Calculated properties

a ZnHgSSe(1 1 0) slab (P2221) (thickness t = 16.3 Å) was studied in HLE17, where its theoretical smallest direct gap equals 1.565 eV.